Crystal; Space group; System; Theory; Remark; Result
β-MoB2; R-3m; Cl substituting for B (site 2 of 2), 1 in 16; HISS; -; density of states within about 0.4 eV of the Fermi level 0.196 states/eV per atom
Ag6Cu; R-3m, no. 166; neutral Cu self-interstitial (Cu_i), 28 atoms/cell; r²SCAN; -; density of states within about 0.4 eV of the Fermi level 0.249 states/eV per atom
BaMg2AgZn; I4mm; -; PBEsol; -; density of states within about 0.4 eV of the Fermi level 0.665 states/eV per atom
CaPd6In6; C2/m, no. 12; -; BEEF-vdW; -; density of states within about 0.4 eV of the Fermi level 0.473 states/eV per atom
Mg5Y6Bi; Immm, no. 71; neutral vacancy on the Mg sublattice (VMg) (site 2 of 3), 24 atoms/cell; HSE06; -; density of states within about 0.4 eV of the Fermi level 0.748 states/eV per atom
Fe6CoPt; Pmmm, no. 47; Au-for-Pt substitution (AuPt), substitution level 1/4; PBEsol; -; "density of states within about 0.4 eV of the Fermi level 0.793 states/eV per atom; spin polarisation near the Fermi level -33.42 %; net spin moment of the cell 71.56 μB; largest spin moment on one atom 2.751 μB"
ZrCr2Al4; I4/mmm, no. 139; -; PBEsol; doubtful: the cells may differ in a second way, such as a distortion that only some of them made, so their differences needn't come from the stated change; density of states within about 0.4 eV of the Fermi level 0.736 states/eV per atom
HfNb2V3N6; P3m1, no. 156; neutral Hf on the vanadium site (Hf_V) (site 2 of 3), 48 atoms/cell; PBEsol; doubtful: the average over energy may be far from the value at the Fermi level itself, and can even change the other way; density of states within about 0.4 eV of the Fermi level 0.370 states/eV per atom
Sn4SbP2; R-3m, no. 166; -; rev-vdW-DF2; -; density of states within about 0.4 eV of the Fermi level 0.371 states/eV per atom
δ-titanium mononitride; -; -; HSE12s; -; density of states within about 0.4 eV of the Fermi level 0.315 states/eV per atom
MgRu2Al3; P4/mmm; Cu substituting for Mg, 1 in 9; r2SCAN+rVV10; doubtful; density of states within about 0.4 eV of the Fermi level 0.266 states/eV per atom
Hf4O; Pm-3m, no. 221; Zr-for-Hf substitution (ZrHf) (14-fold site), substitution level 1/32; HISS; -; density of states within about 0.4 eV of the Fermi level 0.447 states/eV per atom
Ti2MnIr2NiAl2; P-4m2, no. 115; Pt-for-Ni substitution (PtNi), substitution level 1/4; TM; -; density of states within about 0.4 eV of the Fermi level 0.407 states/eV per atom
Sc8As3Se4; C2/m; S substituting for Se (site 1 of 3), 12.5% S; r2SCAN+D3(BJ)-ATM; -; density of states within about 0.4 eV of the Fermi level 0.454 states/eV per atom
Ta4CoP; I422; As substituting for P, 1 in 4; PBEsol; -; density of states within about 0.4 eV of the Fermi level 0.669 states/eV per atom
NbMnAu2; P4/mmm, no. 123; neutral Nb self-interstitial (Nb_i), 32 atoms/cell; HSE06; -; "density of states within about 0.4 eV of the Fermi level 0.480 states/eV per atom; spin polarisation near the Fermi level -4.89 %; net spin moment of the cell 0.740 μB; largest spin moment on one atom 4.394 μB"
Hf2SnSb3; P-4m2; neutral Sb vacancy (5-fold site), 24-atom cell; PBEsol; -; density of states within about 0.4 eV of the Fermi level 0.397 states/eV per atom
TiVMo2Pd2; Imma, no. 74; -; HSE06; -; "density of states within about 0.4 eV of the Fermi level 0.427 states/eV per atom; energy of mixing from VMoPd and TiMoPd in the P4/nmm structure -15.72 meV/atom"
Ir8NbSn15; F-43m, no. 216; -; PBEsol; -; density of states within about 0.4 eV of the Fermi level 0.409 states/eV per atom
IrPtNi2Si4; Pm, no. 6; -; r²SCAN; -; density of states within about 0.4 eV of the Fermi level 0.248 states/eV per atom
InAlBSb3; Imm2, no. 44; -; OFR2; -; density of states within about 0.4 eV of the Fermi level 0.097 states/eV per atom
Fe4Co3Ni9; P-4m2, no. 115; Pd-for-Ni substitution (PdNi) (site 3 of 5), with 11.1% palladium; r²SCAN; -; "density of states within about 0.4 eV of the Fermi level 0.582 states/eV per atom; spin polarisation near the Fermi level -51.68 %; net spin moment of the cell 23.22 μB; largest spin moment on one atom 3.263 μB"
LaZn4; Cmcm, no. 63; neutral vacancy on the La sublattice (VLa), 30 atoms/cell; PBEsol; -; density of states within about 0.4 eV of the Fermi level 0.609 states/eV per atom
Sc2HfN3; P-3m1; neutral C interstitial, 24-atom cell; HISS; -; density of states within about 0.4 eV of the Fermi level 0.129 states/eV per atom